First-principles data

formula  symmetry  system  theory  result
Ca3In2Si3O12  Ia-3d  Ca on In's site  r²SCAN with HSE06 band edges  emission FWHM at 300 K for electron capture in charge state 0 0.76 eV
PbTeO3  P41  N on O's site, site 4a at 0.06 0.88 0.95  r²SCAN with HSE06 band edges  emission FWHM at 300 K for electron capture in charge state 0 0.61 eV
cubic perovskite KMgF₃  -  H interstitial defect (Hᵢ)  r²SCAN with HSE06 band edges  emission linewidth at 300 K for hole capture by the 0 charge state 1.24 eV
BaSiN₂  Cmce  substitutional C impurity at the N site (C(N)), Wyckoff 8e, x = 0.25, y = 0.4, z = 0.25  r²SCAN with HSE06 band edges  emission FWHM at 300 K for electron capture in charge state 0 0.54 eV